At the r²SCAN level, luzonite-type In$_{0.25}$Ga$_{0.75}$P shows a dω/dP of the highest-frequency phonon of 4.8 cm-1/GPa, a mode Grüneisen parameter γ of the highest optical phonon of 1.07, a lowest mode Grüneisen constant from 50 cm-1 upwards of -0.9 and an incompressibility of 82 GPa.

According to r2SCAN+rVV10, bismuth indium selenide (Bi$_{4}$InSe$_{7}$) [P$\bar{3}$m1, No. 164] has a dω/dP of the highest-frequency phonon of 2.4 cm-1/GPa, a mode Grüneisen parameter γ of the highest optical phonon of 0.42, a lowest mode Grüneisen constant from 50 cm-1 upwards of 0.42 and an incompressibility of 32 GPa.